Calculated properties

Compound  Symmetry  Case  Method  Remark  Result
m-HfO2  -  nearest-neighbor Sn(Hf)–Ta(Hf) pair, charge 0, spin 1/2, about C1 symmetry, nucleus: O with 1 Ta at 2.10 Å, 2 Hf at 2.14 to 2.23 Å and 1 Sn at 2.41 Å, 2.41 Å from the atom with the most spin  r2SCAN on HSE06 geometries  this charge is never the stable one; the sign means little, as η is near 1  quadrupole coupling eQVzz/h of ¹⁷O 1.00 MHz
α-Al2O3  R-3c, rhombohedral  nearest-neighbor Zn(Al)–V(Al) pair, charge -1, spin 3/2, about C1 symmetry, nucleus: O with 4 Al at 1.86 to 2.07 Å, 2.28 Å from the atom with the most spin  r2SCAN on HSE06 geometries  the ground state is unsure  quadrupole coupling eQVzz/h of ¹⁷O 3.25 MHz; net spin on the atom (in its Voronoi cell) 0.143 electrons
monoclinic ZrO2  -  Pd(Zr), charge -1, spin 1/2, about C1 symmetry, nucleus: O with 1 Pd at 1.97 Å and 2 Zr at 2.03 to 2.13 Å, 1.97 Å from the atom with the most spin  r2SCAN on HSE06 geometries  -  quadrupole coupling eQVzz/h of ¹⁷O -5.74 MHz; net spin on the atom (in its Voronoi cell) 0.015 electrons